DFT results

crystal; case; method; remark; result
HCl-treated TiO2 anatase (101) (bare before treatment, 0.9 HCl/nm² adsorbed); periodic surface cell, 1.16 nm² in area; r2SCAN+rVV10; -; "Q_Bader (mean) of added H bound to 1 O 0.63 e; mean H-O bond distance for added H coordinated to 1 O 0.974 angstrom"
initially bare Ir(111), after adsorbing 15.7 Br per nm²; 0.76 nm² cell; r2SCAN+rVV10; a rebuilt layer, which a real surface needn't reach; "Q_Bader (mean) of added Br bound to 1 Ir -0.26 e; mean Br-Ir bond distance for added Br coordinated to 1 Ir 2.438 angstrom"